DFT results

SevenNet-l3i5+D3(BJ) (machine-learned potential) predicts that the scandium indium aluminum nitride Sc₃InAlN₅ in Cm has a shear modulus (Hill average) of 117.8 GPa, a Young's modulus (Hill average) of 297.4 GPa, a Poisson's ratio (Hill average) of 0.262, a longitudinal speed of sound in a polycrystal of 8.353 km/s, a transverse speed of sound in a polycrystal of 4.742 km/s and an elastic Debye temperature of 706.0 K.

SevenNet-l3i5 (machine-learned potential) predicts that Ge₃Si in P4̄m2 has a shear modulus (Hill average) of 33.35 GPa, a Young's modulus (Hill average) of 86.72 GPa, an elastic constant C11 of 121.1 GPa, an elastic constant C12 of 44.93 GPa, an elastic constant C13 of 52.76 GPa and an elastic constant C33 of 108.6 GPa.

In experiments on PbTe (Fm-3m), the shear modulus is 21.1 GPa (300 K, from measured sound speeds, ultrasonic pulse-echo), the Young's modulus is 58 GPa, the Poisson's ratio is 0.26, the longitudinal speed of sound is 2910 m/s, or 2.91 km/s (300 K, ultrasonic pulse-echo) and the transverse speed of sound is 1610 m/s (rock-salt, ultrasonic). PBEsol predicts that rock-salt lead telluride has a shear modulus (Hill average) of 27.31 GPa, a Young's modulus (Hill average) of 68.13 GPa, a Poisson's ratio (Hill average) of 0.248, a longitudinal speed of sound in a polycrystal of 3.128 km/s and a transverse speed of sound in a polycrystal of 1.812 km/s.

In the lab, MgO (Fm-3m) shows a shear modulus of 129 GPa (isotropic-solid value) and a Young's modulus of 305 GPa (ceramic). PBEsol predicts that magnesium oxide in P4₂/mnm has a shear modulus (Hill average) of 36.37 GPa, a Young's modulus (Hill average) of 98.38 GPa, an elastic constant C11 of 122.3 GPa, an elastic constant C12 of 96.25 GPa and an elastic constant C13 of 96.17 GPa.